Calculated properties

When a zero-bias junction of FE Hf0.5Zr0.5O2(001) (Pca2_1) with Ti-terminated TiN(111) on both sides (8 cation planes thick, ordered alloy, rock-salt TiN strained to fit the film, single domain, polarization counted from cubic fluorite, with Al in place of all the outermost cations and 1/2 O removed for each outermost cation at its top interface, polarized toward the top interface) is calculated with r²SCAN+rVV10 (remark: not checked against measurements; an interface reacted), the out-of-plane zero-field polarization of the structure in the film's middle (counted from cubic fluorite) is 51.2 μC/cm², the electric displacement field in the film's middle is 50.3 μC/cm² and the out-of-plane strain in the film's middle (relative to the bulk at the same in-plane lattice) is 0.1 %.
When a metal-ferroelectric-metal stack of (001)-oriented P4mm PbZr0.5Ti0.5O3 and Au(001) electrodes at zero bias (17 cation planes thick, ending in PbO, ordered alloy, fcc Au strained to fit the film, abrupt single-domain model) is calculated with r²SCAN+rVV10 (remark: not checked against measurements), the out-of-plane zero-field polarization of the structure in the film's middle is 74.9 μC/cm², the electric displacement field in the film's middle is 73.0 μC/cm², the out-of-plane strain in the film's middle (relative to the bulk at the same in-plane lattice) is -1.1 % and the mean out-of-plane polar cation-anion offset in the bulk is 0.42 Å.
We ran r²SCAN+rVV10 on a zero-bias junction of FE ZrO2(001) (Pca2_1) with Ti-terminated TiN(111) on both sides (8 cation planes thick, rock-salt TiN strained to fit the film, abrupt single-domain model, polarization counted from cubic fluorite, with 1/2 F added for each outermost cation at its top interface, polarized toward the top interface) (remark: not checked against measurements) and found that its out-of-plane zero-field polarization of the structure in the film's middle (counted from cubic fluorite) is 52.9 μC/cm², its electric displacement field in the film's middle is 52.8 μC/cm², its out-of-plane strain in the film's middle (relative to the bulk at the same in-plane lattice) is -0.1 % and its mean out-of-plane polar cation-anion offset in the bulk is 0.29 Å.
We ran r²SCAN+rVV10 on a wurtzite Zn0.67Mg0.33O(0001) film sandwiched between Rh-terminated RhAl(001) electrodes under short-circuit conditions (t = 8 cation layers, ordered zigzag chains of minority cations, RhAl (CsCl type) strained to film, monodomain, abrupt interfaces) (remark: not checked against measurements; the electrode is strained by up to 5.8%) and found that its out-of-plane zero-field polarization of the structure in the film's middle (counted from the layered hexagonal structure) is 83.3 μC/cm², its electric displacement field in the film's middle is 83.7 μC/cm² and its out-of-plane strain in the film's middle (relative to the bulk at the same in-plane lattice) is 0.1 %.
We ran r²SCAN+rVV10 on a shorted capacitor of wurtzite Al0.67Sc0.33N (0001) between W(110) electrodes (8 cation planes thick, ordered alloy with zigzag chains of the rarer cation, bcc W strained to fit the film, abrupt single-domain model, with 1/3 N added for each outermost cation at its top interface, polarized toward the top interface) (remark: not checked against measurements) and found that its out-of-plane zero-field polarization of the structure in the film's middle (counted from the layered hexagonal structure) is 109.5 μC/cm², its electric displacement field in the film's middle is 111.4 μC/cm², its out-of-plane strain in the film's middle (relative to the bulk at the same in-plane lattice) is 0.4 % and its mean out-of-plane polar cation-anion offset in the bulk is 0.50 Å.
When a zero-bias junction of FE Hf0.5Zr0.5O2(001) (Pca2_1) with O-terminated RuO2(100) on both sides (8 cation planes thick, ordered alloy, rutile RuO2 strained to fit the film, abrupt single-domain model, polarization counted from cubic fluorite, with 1/2 O removed for each outermost cation at its top interface, polarized away from the top interface) is calculated with r²SCAN+rVV10 (remark: not checked against measurements), the out-of-plane zero-field polarization of the structure in the film's middle (counted from cubic fluorite) is 51.8 μC/cm², the out-of-plane strain in the film's middle (relative to the bulk at the same in-plane lattice) is 0.1 % and the mean out-of-plane polar cation-anion offset in the bulk is 0.29 Å.
We ran r²SCAN+rVV10 on a shorted capacitor of tetragonal (P42/nmc) ZrO2 (100) between O-ended IrO2(100) electrodes (8 cation planes thick, clamped to the polar phase's lattice, pseudocubic indices, fourfold axis in the plane along the polar phase's long axis, rutile IrO2 strained to fit the film, single domain) (remark: not checked against measurements) and found that its out-of-plane zero-field polarization of the structure in the film's middle (counted from cubic fluorite) is 0.0 μC/cm², its electric displacement field in the film's middle is 0.0 μC/cm² and its out-of-plane strain in the film's middle (relative to the bulk at the same in-plane lattice) is 0.0 %.
When a shorted capacitor of monoclinic (P21/c) Hf0.5Zr0.5O2 (001) between Ni(001) electrodes (8 cation planes thick, ordered alloy, clamped to the polar phase's lattice, twofold axis a along the polar phase's long axis, fcc Ni strained to fit the film, abrupt single-domain model) is calculated with r²SCAN+rVV10 (remark: not checked against measurements), the out-of-plane zero-field polarization of the structure in the film's middle (counted from cubic fluorite) is 0.0 μC/cm², the electric displacement field in the film's middle is 0.0 μC/cm² and the out-of-plane strain in the film's middle (relative to the bulk at the same in-plane lattice) is 0.3 %.